a-SiO₂ (4.1 F/nm²), C atom (bonded to H, C and N; one of 2 alike) of intact adsorbed imidazole, at a coverage of 0.69/nm² by HSE06 ΔSCF on r2SCAN+rVV10 geometries (remark: not checked against measurements; one small patch, and a learned potential made the glass; the surface is metastable, as it has a lower form) => core-level C 1s binding-energy shift (relative to C bonded to H, C and N in gaseous imidazole, 1.37 and 1.37 Å from its heavy neighbours) 1.35 eV
SiFN(CH₃)₂* → N(CH₃)₂* + SiF* step on ruthenium/silicon-terminated CsCl-type RuSi(110) by rev-vdW-DF2 (remark: not checked against measurements) => reaction energy for separately adsorbed reactants and products 0.90 eV
BCl₃ on fluorinated monoclinic HfO₂(1̄11) with 18.3 F/nm², adsorbed without dissociation, 0.76/nm² by RPA+rSE@PBEsol//r2SCAN+rVV10 (remark: not checked against measurements; the surface is metastable, as it has a lower form) => adsorption energy, negative when adsorption is favourable -0.41 eV
gaseous HfH2⁻, doublet, anion of: hafnium dihydride by ωB97X-D3(BJ) => hafnium–hydrogen distance (centre to ligand) 1.946 Å, angle subtended at Hf by two H atoms 138 deg